Calculated properties

## RuCu₂Al₃ in P4/mmm, neutral Ru-site vacancy, 24-atom simulation cell, with respect to the elemental phases
r2SCAN+SOC results
formation energy: 2.3 eV

## Ga₂AlP₃ in Cm, neutral P-site vacancy (site 3 of 6), 36-atom simulation cell, with respect to the elemental phases
PBEsol results
formation energy: 3.5 eV